Simulation summary

MgPuS2 (P-3m1); r²SCAN; number of electrons in occupied 6d states per Pu atom: 2.2; number of electrons in occupied 5f states per Pu atom: 5.5; barycentre of the filled part of the Pu 5f band referenced to the Fermi energy: -1.25 eV; number of electrons in occupied 3p states per S atom: 4.8; barycentre of the filled part of the S 3p band referenced to the Fermi energy: -4.53 eV
C₆H₁₇Cl₂N₃O₅Pt (P1̄); r2SCAN+rVV10; number of electrons in occupied 2p states per C atom: 2.6; VBM-referenced center of mass of the occupied C 2p partial DOS: -5.06 eV; number of electrons in occupied 2p states per O atom: 4.7; VBM-referenced center of mass of the occupied O 2p partial DOS: -3.46 eV; number of electrons in occupied 3p states per Cl atom: 5.5; VBM-referenced center of mass of the occupied Cl 3p partial DOS: -1.76 eV
UPb₂SrSe₆ (R3); r2SCAN+rVV10; number of electrons in occupied 4p states per Se atom: 4.5; VBM-referenced center of mass of the occupied Se 4p partial DOS: -1.72 eV
BaZnSe₂O₈ (R3̄); r²SCAN; number of electrons in occupied 2p states per O atom: 5.0; VBM-referenced center of mass of the occupied O 2p partial DOS: -2.16 eV
Cu₁₆Mg₆Si₇ (Fm3̄m); r²SCAN; number of electrons in occupied 3d states per Cu atom: 9.8; barycentre of the filled part of the Cu 3d band referenced to the Fermi energy: -3.95 eV; number of electrons in occupied 3p states per Si atom: 3.8; barycentre of the filled part of the Si 3p band referenced to the Fermi energy: -4.28 eV
SrLa4Sb5 (Immm); r2SCAN+rVV10; number of electrons in occupied 5d states per La atom: 2.0; number of electrons in occupied 4f states per La atom: 0.1; barycentre of the filled part of the La 4f band referenced to the Fermi energy: -0.70 eV; number of electrons in occupied 5s states per Sb atom: 1.6; barycentre of the filled part of the Sb 5s band referenced to the Fermi energy: -7.98 eV; number of electrons in occupied 5p states per Sb atom: 4.0
Pd₆LaSi₄ (P6̄m2); r²SCAN; number of electrons in occupied 5d states per La atom: 2.3; barycentre of the filled part of the La 5d band referenced to the Fermi energy: -2.99 eV; number of electrons in occupied 4f states per La atom: 0.2; barycentre of the filled part of the La 4f band referenced to the Fermi energy: -2.57 eV; number of electrons in occupied 4d states per Pd atom: 9.2; barycentre of the filled part of the Pd 4d band referenced to the Fermi energy: -4.04 eV
Ir₃Rh₄Mg (C2/m); r²SCAN; number of electrons in occupied 4d states per Rh atom: 8.2; barycentre of the filled part of the Rh 4d band referenced to the Fermi energy: -3.00 eV; number of electrons in occupied 5d states per Ir atom: 7.9; barycentre of the filled part of the Ir 5d band referenced to the Fermi energy: -3.45 eV